Computed values

## CsNb5W4Si18N36 (space group P-6)
r²SCAN results
bulk modulus: 73 GPa